Simulation summary

Crystal  Space group  Functional  Energy of formation [eV per atom]
rhombohedral SnAlMo2Ti4  R-3m, no. 166  SevenNet-l3i5 (machine-learned potential)  -0.30
orthorhombic ZrSi3CGe3  Pmm2, no. 25  DFT-PBEsol  0.09